Computed values

DFT (r2SCAN) run on Fe6AlGe (space group P4/mmm) finished: formation energy = -0.03 eV per atom
DFT (r2SCAN) run on Ba2MgCu2 (011) (space group Immm) finished: work function = 2.05 eV
DFT (r2SCAN) run on Sc2(CN2)3 (scandium carbodiimide) (space group R-3c) finished: static dielectric constant = 11.2
DFT (r2SCAN) run on Zn24Ga23AlO24N24 (space group Cm) finished: net magnetic moment = 0.00 μB per atom